HSE06 run on SrPb2Te3 (P-3m1) finished: mean atomic volume = 35.8 Å3/atom
optPBE-vdW run on LaTa4O12 (Im-3m, no. 229), neutral H interstitial, pure-element reservoirs, 34-atom supercell (remark: doubtful: it includes the strain energy of another functional's geometry) finished: defect formation enthalpy ΔHf = 2.52 eV
PBEsol run on AgAuIn2Te8 (P-1) finished: density of states within about 0.4 eV of the Fermi energy = 0.500 states/eV per atom, VRH shear modulus G = 19.49 GPa, E_Hill = 51.56 GPa, Voigt-Reuss-Hill Poisson ratio ν_VRH = 0.323, vL (polycrystal) = 3.101 km/s, speed of sound (shear waves, polycrystal) = 1.587 km/s
r2SCAN+rVV10 run on LaNiIn (P31m, no. 157), Co on the Ni site (6-fold site), 1 out of 9 finished: density of states within about 0.4 eV of the Fermi energy = 0.735 states/eV per atom
PBEsol run on Zr2Sn (I4/mmm, no. 139), (110) facet, 13.1 Å slab finished: work function Φ = 4.14 eV
r²SCAN run on CoPd3 (P4/mmm, no. 123), Pt on the Pd site (next to 12 Pd), 1 out of 24 (remark: doubtful: the cell isn't fully relaxed) finished: density of states within about 0.4 eV of the Fermi energy = 0.894 states/eV per atom, degree of spin polarisation around EF = -52.01 %, net spin magnetic moment per cell = 24.65 Bohr magnetons, largest single-site spin moment (m_max) = 2.328 Bohr magnetons
HSE06 run on Ba3FeC4 (P-1, no. 2) finished: net magnetic moment μ = 0.15 μB per atom
HISS run on Zr2AuAg (I4/mmm), (100) surface, 8.5 Å film (remark: doubtful: it includes the strain energy of another functional's geometry) finished: surface energy per unit area = 1.51 J m-2
HSE06 run on Al2Te3 (I41md), neutral Te vacancy (2-fold site), 40-atom cell finished: calculated maximum gap around the Fermi energy = 1.906 eV, calculated energy gap between occupied and unoccupied states = 1.906 eV [observed: undoped Al2Te3 (phase not stated): band gap = 2.4 eV]
HSE06 run on TlCu3Se2 (C2/m), (110) surface, 11.1 Å film finished: average nearest-neighbor distance ⟨dNN⟩ = 2.511 Å, slab thickness between the outermost nuclei = 11.06 Å, shortest interatomic distance = 2.274 Å
PBEsol run on Ba2ZnO3 (C2/c, no. 15), Au on the Zn site, 1 out of 4 finished: substitution energy = 3.52 eV
WC run on IrPdPtAgO6 (R3, no. 146) finished: density of states within about 0.4 eV of the Fermi energy = 0.633 states/eV per atom
vdW-DF-cx run on TaIr2 (I41/amd), (001) surface, 12.0 Å film finished: density of states within about 0.2 eV of the Fermi energy = 0.648 states/eV per atom
rev-vdW-DF2 run on Ba2Bi (I4/mmm, no. 139) finished: density of states within about 0.4 eV of the Fermi energy = 0.645 states/eV per atom
PBEsol run on CaSr3Ni (Fmm2, no. 42) finished: mean atomic volume = 39.5 Å3/atom
LDA run on MgRuAs (P-62m, no. 189), neutral Ru vacancy, 54-atom simulation cell finished: density of states within about 0.4 eV of the Fermi energy = 0.516 states/eV per atom
HISS run on CaZrTeO6 (P312, no. 149), H on the O site, 1 out of 18 finished: calculated maximum gap around the Fermi energy = 2.756 eV, calculated energy gap between occupied and unoccupied states = 1.317 eV, net spin magnetic moment per cell = 1 Bohr magnetons, largest single-site spin moment (m_max) = 0.153 Bohr magnetons
r²SCAN run on TiV5 (Cmmm, no. 65), (100) facet, 6.5 Å slab finished: surface energy per unit area = 2.47 J m-2
HISS run on Ba2ScBiO6 (R-3, no. 148), N on the O site, 1 out of 18 (remark: doubtful) finished: calculated maximum gap around the Fermi energy = 2.631 eV
LDA run on V3GaC2 (P63/mmc, no. 194), neutral Ga vacancy, 48-atom simulation cell finished: density of states within about 0.4 eV of the Fermi energy = 0.580 states/eV per atom
r²SCAN run on Mg3Y3RhPd2 (P-62m), (10-10) surface, 19.0 Å film finished: density of states within about 0.2 eV of the Fermi energy = 0.697 states/eV per atom
PBEsol run on Sc5S7 (C2/m), neutral S vacancy (site 2 of 4), 36-atom cell, Sc-rich finished: defect formation enthalpy ΔHf = 0.41 eV
MACE-MPA-0 (machine-learned potential) run on Ba3In2BiSb3 (Cm, no. 8) finished: VRH shear modulus G = 11.56 GPa, E_Hill = 30.06 GPa, maximum phonon frequency at Γ (simulation cell) = 120.6 cm-1, mixing enthalpy with respect to C2/m Ba3In2Bi4 and C2/m Ba3In2Sb4 = -2.066 meV atom⁻¹, Voigt-Reuss-Hill Poisson ratio ν_VRH = 0.300, vL (polycrystal) = 2.606 km/s
PET-OMat-S (machine-learned potential) run on Cs2NaMnH6 (P-3m1), neutral H vacancy, 30-atom cell, from the pure elements finished: defect formation enthalpy ΔHf = 0.75 eV
HSE06 run on Rb2LiVS4 (Fddd, no. 70), (010) facet, 6.5 Å slab finished: calculated direct band gap = 2.847 eV
HSE06 run on Zr3MoRu2Si3 (Cm, no. 8), Ta on the Zr site (site 1 of 2), 1 out of 9 finished: substitution energy = 0.80 eV
r2SCAN+SOC run on Ta4VMo (P4/mmm, no. 123), (110) facet, 9.0 Å slab (remark: doubtful: it includes the strain energy of another functional's geometry) finished: surface energy per unit area = 2.65 J m-2
PET-OMat-S (machine-learned potential) run on Sc8C5 (C2/m), neutral Sc vacancy (site 3 of 3), 26-atom cell, Sc-rich finished: defect formation enthalpy ΔHf = 4.05 eV
r2SCAN+rVV10 run on VFeGa (I4mm), (110) surface, 10.0 Å film finished: calculated energy band gap = 0.00 eV
HSE06 run on HfIn7Bi8 (C2, no. 5), distant dopant pair (remark: doubtful: it includes the strain energy of another functional's geometry) finished: pair association energy (negative favors association) = 0.428 eV
r²SCAN run on Ba2MgAu (R3m, no. 160), (11-20) facet, 4.7 Å slab finished: work function Φ = 2.49 eV
HSE06 run on Y5PtS4 (I4/mmm, no. 139), (100) facet, 7.8 Å slab (remark: doubtful: it includes the strain energy of another functional's geometry) finished: surface energy per unit area = 1.16 J m-2